Computed values

DFT (r2SCAN) predicts that CaAu2GaAs in I4mm has a calculated band-gap energy of 0.00 eV.

r2SCAN+rVV10 predicts that Be11CP6 in R3 has a calculated band-gap energy of 1.15 eV.